Calculated properties

crystal & space group & case & theory & remark & result \\
\hline
columbium (Nb) & #229 & cleavage fracture along a (110) sheet of H_i defects, 3.24 H per nm² or 1 per 4 primitive cells of the plane, neutral cell, cut between atomic planes 2.34 Å apart, with H on the relaxed surface after cleaving & r²SCAN & - & Bader charge on H -0.61 e; minimum H-Nb distance 2.037 angstrom; height h_H above the highest host surface atom 1.06 angstrom \\
H at an O vacancy site in amorphous In Ge oxide with In and Ge in the atomic ratio 5:1 & - & charge 0, with H bonded to In at 1.74 Å, and 2.45 Å from the nearest O & r²SCAN & a learned potential made the glass & Bader charge of H -0.37 e \\
iridium (Ir) & #225 & cleavage fracture along a (100) sheet of H_i defects, 13.54 H per nm² or 1 per primitive cell of the plane, neutral cell, cut between atomic planes 1.92 Å apart, with H in the crystal before cleaving & r²SCAN & - & Bader charge on H -0.15 e; minimum H-Ir distance 1.824 angstrom; expansion perpendicular to the sheet 0.44 angstrom \\
niobium disilicide (NbSi$_{2}$) & #180 & hydrogen trapped by the niobium vacancy, H next to 2 Si and 1 Nb & r²SCAN & - & Bader charge on H -0.54 e; Bader atomic volume of hydrogen 5.2 Å^3 \\
an O vacancy holding one H in amorphous In-Si oxide (In:Si = 5:1) & - & charge 0, with H bonded to Si at 1.51 Å, In at 2.24 Å, In at 2.28 Å, and 2.44 Å from the nearest O & r²SCAN & a learned potential made the glass & Bader charge of H -0.73 e \\
H at an O vacancy site in amorphous Ga Sn oxide with Ga and Sn in the atomic ratio 1:1 & - & charge 0, with H bonded to Ga at 1.64 Å, Ga at 1.81 Å, and 2.51 Å from the nearest O & r²SCAN & a learned potential made the glass & Bader charge of H -0.47 e \\
an extra H atom in amorphous Ti47N33O20 & - & in one cell, at the most stable site, with nearby atoms Ti 1.84, Ti 1.92, Ti 1.95, Ti 2.19 Å away & r²SCAN & a learned potential made the glass & Bader charge on H -0.65 e; approximate partial molar volume of hydrogen (per atom) 0.8 Å^3; max. displacement u$_{max}$ of the host atoms (reached by N) 0.10 angstrom \\
H at an O vacancy site in amorphous In Al oxide with In and Al in the atomic ratio 2:1 & - & charge 0, with H bonded to In at 1.91 Å, In at 1.96 Å, and 2.63 Å from the nearest O & r²SCAN & a learned potential made the glass & Bader charge of H -0.45 e \\
H interstitial in amorphous In-Ti-O (In:Ti = 5:1) & - & charge 0, with H bonded to In at 2.05 Å, In at 2.29 Å, and 1.92 Å from the nearest O & r²SCAN & a learned potential made the glass & Bader charge of H -0.13 e \\
substitutional hydrogen on an oxygen site, H_O, in amorphous indium tin zinc oxide (In:Sn:Zn = 1:1:1) & - & charge 0, with H bonded to Zn at 1.60 Å, Zn at 1.73 Å, and 2.68 Å from the nearest O & r²SCAN & a learned potential made the glass & Bader charge of H -0.44 e \\
excess hydrogen atom in a-W$_{36}$Si$_{14}$N$_{50}$ & - & in one cell, at the highest saddle of the easiest endless path, with nearby atoms N 1.26, W 1.84, N 2.20 Å away & r²SCAN & a learned potential made the glass & Bader charge on H 0.11 e; approximate partial molar volume of hydrogen (per atom) 1.1 Å^3; max. displacement u$_{max}$ of the host atoms (reached by N) 0.19 angstrom \\